First-principles data

Ca2Sn2AsP in P4mm by GGA-PBEsol (remark: without LO-TO splitting) → top zone-centre optical mode 333 cm-1
tetragonal VRhZn in P4/nmm, (001)-plane biaxial strain: -2% by HSE06 hybrid DFT (remark: without LO-TO splitting) → top zone-centre optical mode 379 cm-1
Ag2HgGeTe4 in I-42m, on the lattice of Ag2HgSnTe4 by GGA-PBEsol (remark: without LO-TO splitting) → top zone-centre optical mode 201 cm-1
PdNiCuAl in I-4m2 by GGA-PBEsol (remark: without LO-TO splitting) → top zone-centre optical mode 305 cm-1
A15 vanadium-gallium by MACE-MPA-0 (machine-learned potential) (remark: without LO-TO splitting) → top zone-centre optical mode 127 cm-1
orthorhombic Nb$_6$Cu$_3$Ag in Amm2, (010)-plane biaxial strain: -1.5% by r2SCAN meta-GGA (remark: without LO-TO splitting) → top zone-centre optical mode 258 cm-1
trigonal ZrMoSe$_3$Te in P3m1, at 2 GPa by rVV10 (remark: without LO-TO splitting) → top zone-centre optical mode 312 cm-1
Mg7HgO8 in Pmmm by PET-MAD-S 1.6 (machine-learned potential) (remark: without LO-TO splitting) → top zone-centre optical mode 655 cm-1
cubic ZrAuIn in F$\bar{4}$3m by HSE06 hybrid DFT (remark: without LO-TO splitting) → top zone-centre optical mode 177 cm-1
monoclinic Sr$_2$PdPtH$_8$ in C2/m by GGA-PBEsol (remark: without LO-TO splitting) → top zone-centre optical mode 2088 cm-1
trigonal CsCdSbCl$_6$ in P312 by GGA-PBEsol (remark: without LO-TO splitting) → top zone-centre optical mode 246 cm-1
Sc2SbAsO6 in R3m, -0.8% biaxial strain in the (10-10) plane by HSE06 hybrid DFT (remark: without LO-TO splitting) → top zone-centre optical mode 776 cm-1
orthorhombic PdIn in Pnma by GGA-PBEsol (remark: without LO-TO splitting) → top zone-centre optical mode 193 cm-1
AlB2PAs2 in Imm2, +2.4% uniaxial strain along [010] by PET-OMat-S (machine-learned potential) (remark: without LO-TO splitting) → top zone-centre optical mode 658 cm-1
Al2GaP3 in R3 by PET-OMat-S (machine-learned potential) (remark: without LO-TO splitting) → top zone-centre optical mode 426 cm-1
rhombohedral ordered Sr$_{0.5}$Ca$_{0.5}$Br in R$\bar{3}$m, under uniaxial strain of +3% in the [1$\bar{1}$00] direction by HSE06 hybrid DFT (remark: without LO-TO splitting) → top zone-centre optical mode 143 cm-1
rhombohedral Sc$_4$S in R$\bar{3}$m, at 2 GPa by r2SCAN meta-GGA (remark: without LO-TO splitting) → top zone-centre optical mode 354 cm-1
HfPtS3Te in P3m1 by rVV10 (remark: without LO-TO splitting) → top zone-centre optical mode 307 cm-1
Li3UO4 in I4/mmm by r2SCAN meta-GGA (remark: without LO-TO splitting) → top zone-centre optical mode 603 cm-1
rhombohedral Mg$_2$YSbO$_6$ in R$\bar{3}$, same cell size and shape as Mg$_2$BiSbO$_6$ by GGA-PBEsol (remark: without LO-TO splitting) → top zone-centre optical mode 635 cm-1
tetragonal BaPbCl$_4$ in P4/mmm by optB88-vdW (remark: without LO-TO splitting) → top zone-centre optical mode 197 cm-1
orthorhombic Au$_3$NbSe$_2$Te$_2$ in Cmm2, same cell size and shape as Ag$_3$NbSe$_2$Te$_2$ by SevenNet-0 (machine-learned potential) (remark: without LO-TO splitting) → top zone-centre optical mode 245 cm-1
tetragonal Hg$_2$Mg$_2$Se$_3$Te in P$\bar{4}$m2, (100)-plane biaxial strain: -0.8% by PET-MAD-S 1.6 (machine-learned potential) (remark: without LO-TO splitting) → top zone-centre optical mode 297 cm-1
cubic BaFeO3 in Pm-3m by PBEsol+U (remark: without LO-TO splitting) → top zone-centre optical mode 457 cm-1